The 12 O atoms (those within 4 Å of the defect) at an O vacancy (charge +2; the missing O was bonded to 3 Ga; nearest metals Ga at 1.9 Å, Ga at 2.2 Å, Ga at 2.3 Å, Ga at 3.0 Å and Ga at 3.5 Å) in amorphous oxide of Ga and Zn in the atomic ratio 5:1 was studied in r²SCAN (remark: not checked against measurements; a learned potential made the glass; without the cell's charged background, about 0.2 eV higher per unit of positive charge), where its mean O 1s ΔBE (initial state, same atoms, defective minus defect-free) equals 0.20 eV.
Within r²SCAN, the 10 O atoms (those within 4 Å of the defect) at interstitial H (charge -1; as H on metal; nearest metals In at 1.8 Å, In at 1.9 Å, In at 2.9 Å, In at 3.0 Å and Ga at 3.7 Å) in amorphous oxide of In and Ga in the atomic ratio 2:1 (remark: not checked against measurements; a learned potential made the glass; usually not the lowest form at this charge; without the cell's charged background, about 0.2 eV higher per unit of positive charge) is found to have a mean O 1s ΔBE (initial state, same atoms, defective minus defect-free) of -0.24 eV.
Within r²SCAN, the 17 O atoms (those within 4 Å of the defect) at an O vacancy with one H 3.0 Å away (charge -1; as H on metal; the missing O was bonded to 2 Ga and 2 Zn; the metals nearest to the vacant site are Ga at 1.1 Å, Ga at 1.7 Å, Zn at 2.5 Å, Ga at 3.2 Å and Zn at 3.4 Å) in amorphous oxide of Ga and Zn in the atomic ratio 2:1 (remark: not checked against measurements; a learned potential made the glass; metals trap two of the electrons; includes a lasting rearrangement of the glass; without the cell's charged background, about 0.2 eV higher per unit of positive charge) is found to have a mean O 1s ΔBE (initial state, same atoms, defective minus defect-free) of -0.06 eV.
The 13 O atoms (those within 4 Å of the defect) at an O vacancy (charge +2; the missing O was bonded to 1 In, 1 Ga and 2 Zn; nearest metals Zn at 2.1 Å, Zn at 2.3 Å, Ga at 2.3 Å, In at 2.6 Å and Ga at 2.9 Å) in amorphous In-Ga-Zn oxide (In:Ga:Zn = 1:1:4) was studied in r²SCAN (remark: not checked against measurements; a learned potential made the glass; without the cell's charged background, about 0.2 eV higher per unit of positive charge), where its mean O 1s ΔBE (initial state, same atoms, defective minus defect-free) equals 0.30 eV.
The 15 O atoms (those within 4 Å of the defect) at an O vacancy holding one H (charge -1; as H on metal; the missing O was bonded to 1 In and 2 Ga; nearest metals In at 1.8 Å, Ga at 2.0 Å, Ga at 2.2 Å, Ga at 3.3 Å and Ga at 3.5 Å) in amorphous In-Ga oxide (In:Ga = 1:5) was studied in r²SCAN (remark: not checked against measurements; a learned potential made the glass; metals trap two of the electrons, and in HSE06 such forms are almost never as stable as charge +1; without the cell's charged background, about 0.2 eV higher per unit of positive charge), where its mean O 1s ΔBE (initial state, same atoms, defective minus defect-free) equals 0.03 eV.
The 13 O atoms (those within 4 Å of the defect) at an O vacancy (charge 0; the missing O was bonded to 1 In and 2 Zn; nearest metals Zn at 1.4 Å, Zn at 1.7 Å, In at 1.9 Å, Zn at 3.4 Å and Zn at 3.5 Å) in amorphous In-Zn oxide (In:Zn = 1:1) was studied in r²SCAN (remark: not checked against measurements; a learned potential made the glass), where its mean O 1s ΔBE (initial state, same atoms, defective minus defect-free) equals 0.03 eV.
The 12 non-hydroxyl O atoms (those within 4 Å of the defect) at interstitial H (charge -1; as a hydroxyl; nearest metals Zn at 2.7 Å, In at 2.7 Å, Zn at 2.8 Å, Zn at 3.1 Å and Zn at 3.1 Å) in amorphous oxide of In and Zn in the atomic ratio 1:2 was studied in r²SCAN (remark: not checked against measurements; a learned potential made the glass; it may ionize in a larger cell; metals trap two of the electrons, and in HSE06 such forms are almost never as stable as charge +1; includes a lasting rearrangement of the glass; without the cell's charged background, about 0.2 eV higher per unit of positive charge), where its mean O 1s ΔBE (initial state, same atoms, defective minus defect-free) equals -0.12 eV.
The 12 O atoms (those within 4 Å of the defect) at interstitial H (charge -1; as H on metal; nearest metals In at 1.8 Å, Ga at 1.9 Å, In at 2.5 Å, Zn at 2.6 Å and In at 3.2 Å) in amorphous oxide with a metal composition of In:Ga:Zn = 2:3:1 was studied in r²SCAN (remark: not checked against measurements; a learned potential made the glass; usually not the lowest form at this charge; without the cell's charged background, about 0.2 eV higher per unit of positive charge), where its mean O 1s ΔBE (initial state, same atoms, defective minus defect-free) equals -0.02 eV.
The 14 O atoms (those within 4 Å of the defect) at an O vacancy (charge 0; the missing O was bonded to 1 In and 2 Ga; nearest metals Ga at 1.7 Å, In at 1.8 Å, Ga at 2.4 Å, Ga at 3.4 Å and Ga at 3.4 Å) in amorphous oxide of In and Ga in the atomic ratio 1:2 was studied in r²SCAN (remark: not checked against measurements; a learned potential made the glass; it may ionize in a larger cell), where its mean O 1s ΔBE (initial state, same atoms, defective minus defect-free) equals 0.04 eV.
The 13 O atoms (those within 4 Å of the defect) at an O vacancy holding one H (charge +1; as H on metal; the missing O was bonded to 3 In and 1 Zn; nearest metals Zn at 2.0 Å, In at 2.1 Å, In at 2.2 Å, In at 2.8 Å and In at 3.5 Å) in amorphous oxide of In and Zn in the atomic ratio 2:1 was studied in r²SCAN (remark: not checked against measurements; a learned potential made the glass; without the cell's charged background, about 0.2 eV higher per unit of positive charge), where its mean O 1s ΔBE (initial state, same atoms, defective minus defect-free) equals 0.12 eV.
Within PBEsol on HSE06 geometries, the model's 11 O atoms bonded to four Hf in the amorphous HfO2 in a stack of amorphous HfO2 on amorphous InGa3Zn2O8 (remark: atoms' shifts narrowly missed their lab check; one small model of the interface) is found to have an average initial-state O 1s core-level shift relative to the mean binding energy inside the amorphous HfO2 of 0.22 eV, a lower end of the range of initial-state O 1s binding energy shifts from the average line inside the amorphous HfO2 of -0.18 eV and an upper end of the range of initial-state O 1s binding-energy shifts from the average line inside the a-HfO2 of 0.70 eV.
The 13 O atoms (those within 4 Å of the defect) at an O vacancy holding one H (charge +1; as H on metal; the missing O was bonded to 1 In and 2 Ga; nearest metals Ga at 1.7 Å, Ga at 2.2 Å, In at 2.3 Å, In at 3.0 Å and Zn at 3.4 Å) in amorphous oxide with a metal composition of In:Ga:Zn = 2:1:1 was studied in r²SCAN (remark: not checked against measurements; a learned potential made the glass; without the cell's charged background, about 0.2 eV higher per unit of positive charge), where its mean O 1s ΔBE (initial state, same atoms, defective minus defect-free) equals 0.07 eV.
Within r²SCAN, the 9 O atoms (those within 4 Å of the defect) at interstitial H (charge -1; as H on metal; nearest metals Zn at 1.6 Å, In at 2.1 Å, In at 2.6 Å, In at 3.0 Å and In at 3.4 Å) in amorphous oxide with a metal composition of In:Ga:Zn = 2:1:2 (remark: not checked against measurements; a learned potential made the glass; usually not the lowest form at this charge; without the cell's charged background, about 0.2 eV higher per unit of positive charge) is found to have a mean O 1s ΔBE (initial state, same atoms, defective minus defect-free) of -0.20 eV.
The 11 O atoms (those within 4 Å of the defect) at an O vacancy (charge +2; the missing O was bonded to 2 In and 2 Zn; nearest metals In at 2.4 Å, In at 2.5 Å, Zn at 2.5 Å, Zn at 2.9 Å and Zn at 2.9 Å) in amorphous In-Zn oxide (In:Zn = 1:3) was studied in r²SCAN (remark: not checked against measurements; a learned potential made the glass; without the cell's charged background, about 0.2 eV higher per unit of positive charge), where its mean O 1s ΔBE (initial state, same atoms, defective minus defect-free) equals 0.15 eV.
The 12 O atoms (those within 4 Å of the defect) at an O vacancy (charge +2; the missing O was bonded to 1 In, 1 Ga and 1 Zn; nearest metals Ga at 1.9 Å, Zn at 2.1 Å, In at 3.0 Å, In at 3.1 Å and In at 3.4 Å) in amorphous oxide with a metal composition of In:Ga:Zn = 1:2:1 was studied in r²SCAN (remark: not checked against measurements; a learned potential made the glass; the structure isn't a minimum in HSE06; includes a lasting rearrangement of the glass; without the cell's charged background, about 0.2 eV higher per unit of positive charge), where its mean O 1s ΔBE (initial state, same atoms, defective minus defect-free) equals 0.33 eV.
Within r²SCAN, the 12 O atoms (those within 4 Å of the defect) at an O vacancy (charge +2; the missing O was bonded to 2 In and 1 Zn; nearest metals Zn at 2.1 Å, In at 2.4 Å, In at 2.8 Å, Zn at 3.1 Å and Zn at 3.1 Å) in amorphous oxide with a metal composition of In:Ga:Zn = 2:1:3 (remark: not checked against measurements; a learned potential made the glass; includes a lasting rearrangement of the glass; without the cell's charged background, about 0.2 eV higher per unit of positive charge) is found to have a mean O 1s ΔBE (initial state, same atoms, defective minus defect-free) of 0.17 eV.